* YMn6Ga6 (Imm2): r2SCAN n(Y 4d) per atom summed over filled states 2.3, barycentre of the filled part of the Y 4d band referenced to the Fermi energy -2.65 eV, n(Mn 3d) per atom summed over filled states 5.6, barycentre of the filled part of the Mn 3d band referenced to the Fermi energy -2.87 eV, n(Ga 4s) per atom summed over filled states 1.2, barycentre of the filled part of the Ga 4s band referenced to the Fermi energy -6.51 eV
* Hf2Rh3Zn (P-3m1): r2SCAN n(Hf 5d) per atom summed over filled states 2.9, barycentre of the filled part of the Hf 5d band referenced to the Fermi energy -3.52 eV, n(Rh 4d) per atom summed over filled states 8.4, barycentre of the filled part of the Rh 4d band referenced to the Fermi energy -3.35 eV, n(Zn 3d) per atom summed over filled states 10, barycentre of the filled part of the Zn 3d band referenced to the Fermi energy -7.50 eV